Simulation summary

Within HSE06, Pb₃Mg₂S₃Se₂ [R3̄m] ((101̄0) plane strained biaxially by +2%) is found to have a calculated E_g (direct) of 1.483 eV, an energy difference ΔE with respect to the unstrained lattice of 6.007 meV per atom and a ⟨σ_∥⟩ (tension positive) of 1.968 GPa.